DFT results

We ran HSE06 on Mg₃Hg [P6₃/mmc, hexagonal] (r2SCAN structure) and found that its Sharvin conductance per unit area through the (0001) plane is 0.333 ×10¹⁵ S/m², its Sharvin conductance per unit area through the (101̄0) plane is 0.402 ×10¹⁵ S/m², its Sharvin conductance per unit area through the (112̄0) plane is 0.403 ×10¹⁵ S/m² and its Sharvin conductance per unit area through the (101̄1) plane is 0.385 ×10¹⁵ S/m².